Compound & Symmetry & System & Method & First-shell Y bond distance (max.) [Å] & Perpendicular strain ε⊥ along the (100) normal [%] \\
\hline
Al3GaYN5 & Imm2 & +0.5% (100) biaxial strain & r2SCAN meta-GGA & 2.210 & -0.274 \\
M'-YTaO4 & P2/c & +2% biaxial strain in the (100) plane & r2SCAN meta-GGA & 2.610 & -1.320 \\